Computed values

compound, system, functional, net spin on all the B atoms [electrons], net spin on all the Mg atoms [electrons], net spin on all the N atoms [electrons]
zinc-blende boron nitride, "nearest-neighbor Mg_B–Mg_B pair, defect charge -1, electron spin 1/2, point symmetry close to C_2v", r2SCAN on HSE06 geometries, -0.03, 0.03, 1.00